Computed values

Ge1 S1 Se1 (space group P3m1); PBE+D3(BJ); elastic constant C12 44.55 GPa; elastic constant C33 32.79 GPa; elastic constant C44 10.78 GPa
Ge1 S4 Sb2, two-dimensional structure, biaxially strained in plane by +1%; PET-MAD-S 1.6 (machine-learned potential); energy relative to the unstrained cell 0.919 meV/atom; mean in-plane stress, positive in tension 0.777 N/m
ZrN (space group P63/mmc); PBE; density of states within about 0.2 eV of the Fermi level 0.311 states/eV per atom
Sn1 Te4 W1 (space group P3m1); optB88-vdW; volume 31.2 Å³/atom
ordered Si0.5Sn0.5 (space group C2/m); PBEsol; bulk modulus 62 GPa
TaNbRu2 (space group P4/mmm), -1.2% biaxial strain in the (001) plane; PBE; volume 15.9 Å³/atom
ordered Si2.5Ge0.5N4 (space group Pm), -1.6% biaxial strain parallel to (100); PBEsol; hole mass (harmonic mean over directions) 1.121 m_e; energy relative to the unstrained cell 8.043 meV/atom; mean in-plane stress, positive in tension -7.501 GPa
Mg1 O4 Sr3 (space group P4/mmm); SevenNet-0 (machine-learned potential); shear modulus (Hill average) 53.27 GPa; Young's modulus (Hill average) 132.2 GPa; elastic constant C11 152.4 GPa; elastic constant C12 50.65 GPa; elastic constant C13 49.56 GPa; elastic constant C33 159.9 GPa
cubic spinel Ge3N4, under an applied pressure of 6 GPa; r2SCAN (remark: doubtful); hole mass (harmonic mean over directions) 0.910 m_e
rock-salt KI; RPBE; electron effective mass 0.36 m_e [expt.: electron mass 0.398 m_e (NaCl structure, band mass, not polaron mass)]
Bi1 Fe2 O6 Ru1 (space group R3); r2SCAN (remark: not the ground state; doubtful); magnetic moment 0.84 μB/atom
ordered Hf0.5Zr0.5Se2 (space group C2/m), +0.5% biaxial strain parallel to (100); rev-vdW-DF2; volume 25.6 Å³/atom
C2 Si1 Ta1 (space group P63mc); r2SCAN (remark: doubtful: it includes the strain energy of another functional's geometry); formation energy -0.01 eV/atom
Al1 In1 S3 (space group P63/mmc); LDA; electron effective mass 0.14 m_e
ordered MoS0.5Se1.5 (space group P-3m1), -1.5% biaxial strain parallel to (0001); r²SCAN+D3(BJ); volume 19.3 Å³/atom
Co1 Cu1 Pt1 (space group P3m1); MACE-MPA-0 (machine-learned potential) (remark: not the ground state); elastic constant C44 58.57 GPa; highest zone-centre vibration of the computed cell 234.4 cm⁻¹
ordered AlP0.5As0.5 (space group P3m1); LDA; hole mass (harmonic mean over directions) 0.347 m_e
Cd2Au (space group I4/mcm); LDA; lowest optical phonon at the zone centre (negative if imaginary) 39.00 cm⁻¹
ordered AlTe0.5Se0.5 (space group R3m); PBE+D3; calculated band gap 0.98 eV
Bi2Te2Se, sheet, +1.6% biaxial strain in its plane; PBE0@PBE; calculated band gap 1.79 eV
Au1 Bi1 Te2 (space group P3m1); PBEsol; density 7.741 g/cm³; mean distance to the nearest neighbour 2.802 Å; lattice constant a 4.582 Å; lattice constant c 7.800 Å; mean distance from the Te site to its first shell of neighbours 2.865 Å
luzonite-type In0.25Ga0.75As, -1.2% biaxial strain parallel to (001); PET-OMAD-S+D3(BJ) (machine-learned potential); energy relative to the unstrained cell 1.888 meV/atom; mean in-plane stress, positive in tension -1.104 GPa
FeAsS (space group P21/c), -3% biaxial strain in the (100) plane; PET-OMat-S (machine-learned potential); energy relative to the unstrained cell 34.03 meV/atom; mean in-plane stress, positive in tension -13.50 GPa
ordered Ge1.5Si1.5N4 (space group Imm2), +3% biaxial strain parallel to (001); PBE; electron effective mass 0.38 m_e